First-principles data

## PdNiAl3 [P3m1], neutral Al-on-Pd antisite, 30-atom cell, from the pure elements
MACE-MPA-0 (machine-learned potential) results
defect formation enthalpy ΔHf: 1.91 eV

## V6GeSi [Pm-3], neutral Si vacancy, 32-atom cell, from the pure elements
MACE-MPA-0 (machine-learned potential) results
defect formation enthalpy ΔHf: 4.61 eV

## In4SbP3 [No. 215], neutral antimony vacancy (VSb), 32-atom cell, from the pure elements
DFT (PBEsol) results
defect formation enthalpy ΔHf: 2.13 eV

## MoWSe4 [No. 187], neutral selenium vacancy (VSe) (next to 3 Mo), 24-atom cell, from the pure elements
PET-OMat-S+D3(BJ) (machine-learned potential) results
defect formation enthalpy ΔHf: 3.31 eV

## MoTaS2Se2 [No. 187], neutral copper at an interstitial site (Cu_i), 24-atom cell, from the pure elements
DFT (PBE) results
remark: doubtful: it includes the strain energy of another functional's geometry
defect formation enthalpy ΔHf: 0.44 eV

## FeLaSi [No. 129], neutral lanthanum vacancy (VLa), 24-atom cell, from the pure elements
DFT-LDA results
remark: doubtful: it includes the strain energy of another functional's geometry
defect formation enthalpy ΔHf: 3.48 eV

## MoW3O12 [No. 75], neutral tungsten vacancy (VW) (site 2 of 3), 32-atom cell, from the pure elements
DFT (PBEsol) results
remark: doubtful: it includes the strain energy of another functional's geometry
defect formation enthalpy ΔHf: 18.47 eV

## WTiSi4 [No. 22], neutral titanium vacancy (VTi), 36-atom cell, from the pure elements
DFT (PBEsol) results
defect formation enthalpy ΔHf: 3.20 eV

## Al4CuPt [No. 166], neutral carbon at an interstitial site (C_i), 24-atom cell, from the pure elements
DFT (PBEsol) results
defect formation enthalpy ΔHf: 2.53 eV

## PtSeTe [No. 156], neutral antisite tellurium on the selenium sublattice (TeSe), 27-atom cell, from the pure elements
vdW-DF-C09 results
remark: doubtful: it includes the strain energy of another functional's geometry
defect formation enthalpy ΔHf: 0.34 eV

## ZrTaIr2Si2 [Pmn21], neutral Ir vacancy (site 2 of 2), 24-atom cell, from the pure elements
DFT (PBE) results
defect formation enthalpy ΔHf: 2.90 eV

## InAlN2 [I-42d], neutral N vacancy, 32-atom cell, from the pure elements
DFT (PBE) results
defect formation enthalpy ΔHf: 2.95 eV